DFT results

At the HSE06+D3 level, As₂InKZn in Pnma shows a calculated minimum direct energy gap of 0.90 eV, a mass per unit volume of 5.08 g/cm3 and an E_hull (compound itself excluded from the hull) of -11 meV/atom.